formula	symmetry	functional	remark	theoretical in-gap extent of unoccupied surface states below the bulk CBM [eV]	theoretical band gap narrowing due to occupied surface states [eV]	theoretical combined extension of occupied and unoccupied surface states into the gap [eV]
zinc-blende GaAs	F$\bar{4}$3m	a search for surface states (r2SCAN)	-	0.00	0.00	0.00
Cu$_{2}$CdSnTe$_{3}$Se	Cm	a search for surface states (r2SCAN)	a narrow gap among heavy atoms, without spin-orbit coupling	0.00	0.00	0.00
SrDyCuSe$_{3}$	Pnma	a search for surface states (r2SCAN)	4f levels left out	0.00	0.65	0.65
SrBe$_{3}$O$_{4}$	P$\bar{6}$2c	a search for surface states (r2SCAN)	-	0.87	0.19	1.06
AlN	F$\bar{4}$3m	a search for surface states (r2SCAN)	-	0.06	0.55	0.61
Ga2GeS	I-42d	a search for surface states (r2SCAN)	-	0.00	0.05	0.05
CaP	P$\bar{6}$2m	a search for surface states (r2SCAN)	-	0.00	0.04	0.04
TlSrVO$_{4}$	P2$_{1}$2$_{1}$2$_{1}$	a search for surface states (r2SCAN)	-	0.12	0.00	0.12
In$_{3}$GaO$_{6}$	R$\bar{3}$	a search for surface states (r2SCAN)	may differ on a face or cut of like energy	0.19	0.87	1.06
BiInTe	Pnma	a search for surface states (r2SCAN+rVV10)	-	0.00	0.00	0.00
BaCaSn	Pnma	a search for surface states (r2SCAN)	may differ on a face or cut of like energy	0.00	0.00	0.00
Cd5TeS4	I-4m2	a search for surface states (r2SCAN)	may differ on a face or cut of like energy	0.00	0.16	0.16
BeTe	F-43m	a search for surface states (r2SCAN)	-	0.37	0.00	0.37
Cd$_{2}$ZnO$_{3}$	Imm2	a search for surface states (r2SCAN)	may differ on a face or cut of like energy	0.00	0.06	0.06
InGa$_{7}$As$_{8}$	F$\bar{4}$3m	a search for surface states (r2SCAN)	-	0.00	0.00	0.00
Ag$_{4}$Hg$_{3}$Sn$_{2}$Se$_{9}$	P1	a search for surface states (r2SCAN+rVV10)	may differ on a face or cut of like energy; a narrow gap among heavy atoms, without spin-orbit coupling	0.00	0.04	0.04
AgZn$_{2}$GaSe$_{4}$	I$\bar{4}$2m	a search for surface states (r2SCAN)	may differ on a face or cut of like energy	0.00	0.00	0.00
CsCl-type MgO	-	a search for surface states (r2SCAN)	a learned potential puts a cut that couldn't be used 0.75 J/m² lower; the crystal distorts in a learned potential	1.27	0.29	1.56
ZnSnSbP	Cc	a search for surface states (r2SCAN)	may differ on a face or cut of like energy; a learned potential puts a cut that couldn't be used 0.07 J/m² lower	0.15	0.00	0.15
TlAgS	Pnma	a search for surface states (r2SCAN+rVV10)	-	0.00	0.05	0.05